{"compound": "Li2GeSe3", "space_group": "Imm2", "method": "HSE06", "calculated band gap [eV]": 1.5}
{"compound": "AlSeCl7", "space_group": "P1", "system": "at p = 4 GPa", "method": "HSE06+D3(BJ)", "calculated band gap [eV]": 4.1}
{"compound": "In3B2As4Sb", "space_group": "R3m", "system": "lattice fixed to that of Ga3B2As4Sb", "method": "HSE06", "calculated band gap [eV]": 0.0}
{"compound": "cubic CsK2Sb", "lab value": "band gap 1.0 eV (cubic, AlCu2Mn type, p-type)", "method": "LDA", "calculated band gap [eV]": 0.8}
{"compound": "CsAgSnCl6", "space_group": "P312", "system": "+2.25% shear strain between [11-20] and [1-100]", "method": "GW (G0W0 from HSE06)", "calculated band gap [eV]": 4.9}
{"compound": "BiSbIn2O6", "space_group": "Pmn21", "system": "+2% uniaxial strain along [001]", "method": "WC", "calculated band gap [eV]": 1.9}
{"compound": "Ba2PdH4", "space_group": "I4/mmm", "method": "r²SCAN", "calculated band gap [eV]": 1.8}
{"compound": "HBr phase III", "system": "at p = 0.5 GPa", "method": "GLLB-SC", "calculated band gap [eV]": 7.9}
{"compound": "In3AlN4", "space_group": "R3m", "method": "GW (G0W0 from r2SCAN)", "calculated band gap [eV]": 0.7}
{"compound": "CdPb2S3", "space_group": "Immm", "system": "+1.6% biaxial strain in the (001) plane", "method": "DD-RSH-CAM", "calculated band gap [eV]": 1.1}
{"compound": "BeCdO2", "space_group": "I-42d", "system": "at p = 12 GPa", "method": "DD-r2SCANH", "calculated band gap [eV]": 4.1}
{"compound": "CdZnGeO4", "space_group": "Imma", "method": "evGW0@PBEsol", "calculated band gap [eV]": 2.1}